Computed values

MnFeNi2 [#47]
functional: PBEsol
density of states within about 0.2 eV of the Fermi level: 0.908 states/eV per atom
spin polarisation near the Fermi level: -43.31 %
largest spin moment on one atom: 3.249 μB

SnSi2CGe2 [#44], +2% biaxial strain in the (001) plane
functional: PBEsol+D3
remark: doubtful: the k-mesh, or the interpolation on it, may be too coarse
density of states within about 0.2 eV of the Fermi level: 0.217 states/eV per atom

ordered CuCd0.5Zn0.5O2 [#6]
functional: r2SCAN
density of states within about 0.2 eV of the Fermi level: 0.760 states/eV per atom

Sr2RuSnO6 [#12], +3% uniaxial strain along [001], other dimensions held
functional: PBE
density of states within about 0.2 eV of the Fermi level: 0.505 states/eV per atom
spin polarisation near the Fermi level: -99.79 %
largest spin moment on one atom: 1.404 μB
uniaxial stress, positive in tension: 7.391 GPa